- amorphous phase of In-Ga-Zn-O with 1:4:1 cation stoichiometry, In atom (with a share of the trapped electrons; neighbours O at 2.17, 2.19, 2.29 and 2.32 Å; nearest metal Zn at 2.57 Å; 4.3 Å from the defect) at interstitial H (charge -1; as a hydroxyl; nearest metals Zn at 2.3 Å, Ga at 2.3 Å, In at 2.5 Å, Ga at 2.8 Å and Ga at 3.0 Å): r²SCAN ΔSCF (remark: not checked against measurements; a learned potential made the glass; metals trap two of the electrons, and in HSE06 such forms are almost never as stable as charge +1; without the cell's charged background, about 0.2 eV higher per unit of positive charge) core-level In 3d binding-energy shift (relative to its element's mean in the defect-free film) -0.53 eV
- zinc-blende GaAs [F-43m], vanadium (V, which isn't a vacancy) on Ga's site, charge -1, spin 3/2, about C3v symmetry, nucleus: V with 4 As at 2.50 to 2.51 Å, part of the defect and with the most spin: DD-PBE0 on HSE06 geometries net spin on the atom (in its Voronoi cell) 2.658 electrons
- surface reaction AlClF₂* → AlF₂* + Cl* on aluminum-terminated D023-ZrAl₃(110): optB88-vdW//rev-vdW-DF2 (remark: the same calculation in rev-vdW-DF2 missed its lab check) activation barrier from the adsorbed reactant 0.31 eV, energy of the transition state relative to the gas-phase reactant -2.03 eV
- the aqueous cleavage of the Si-P bond of Si(OH)3-PH2 (a cluster model of phosphorus-doped silicon) by HF2⁻, 3 further explicit waters, etchant at 1 mol/L, associative path: ωB97M-V/C-PCM//B3LYP-D4 (remark: this method missed its lab check) Gibbs energy barrier at 25 °C (largest rise from the reactants or any minimum reached first) 44.9 kJ/mol, log10 of the Eyring rate per bond in s⁻¹ (25 °C, 1 mol/L of etchant) 4.9
- ZrHfO₄ [Pc, No. 7], Al_Hf-Ga_Hf pair, polar orthorhombic phase, Hf and Zr in alternate (001) planes, charge -1, spin 1/2, about C1 symmetry, nucleus: Zr with 7 O at 2.05 to 2.34 Å, 3.5 Å from the atom with the most spin: r²SCAN on HSE06 geometries (remark: this charge is never the stable one; the isotropic part lacks core polarization; in a test radical the isotropic part was over 25% off the all-electron value) axial ⁹¹Zr hyperfine coupling b (A∥ = a + 2b) -0.40 MHz
- TiSi2 [Cmcm], Rh migration by the interstitial mechanism, axes a < c < b: PBEsol on r²SCAN geometries (remark: not checked against measurements) migration barrier (within the (010) plane) 3.10 eV, upper bound on the migration barrier (in all three dimensions) 4.42 eV, solution energy at the highest saddle (against bulk Rh) 3.70 eV
- α-cristobalite SiO₂(101) with a single-silanol density of 4.9 nm⁻², band of the Zr-O stretch of OH bonded to Zr (mixed with the bend of OH bonded to Zr; 2 modes per cell) at the reacting site before the step Zr-O-H* + HfCl4 → Zr-O-HfCl3* + HCl (earlier: ZrCl4 binds at O-H and loses Cl as HCl, then H2O replaces the grafted group's Cl with OH, releasing HCl (three times)), 1.6 nm² surface cell: PBEsol (remark: such values missed their lab check in r2SCAN+rVV10; less sure, as it couples to atoms that were held) harmonic wavenumber (intensity-weighted mean) 527 cm-1
- hexagonal La2O3 [P-3m1], Ge on La's site, net spin 0 μB at charge -1 and 1 μB at charge -2: r2SCAN (remark: one charge is never the lowest (negative U); the host also self-traps holes; such energies were too low in their lab check) vertical emission energy if radiative (hole capture at charge -2) 2.19 eV